Computed values

We ran vdW-DF-C09 on In4C2Sn (R3m) (+1.5% biaxial strain in the (0001) plane) and found that its density of electronic states g(E) within roughly 0.2 eV on either side of the Fermi level is 0.325 states/eV per atom.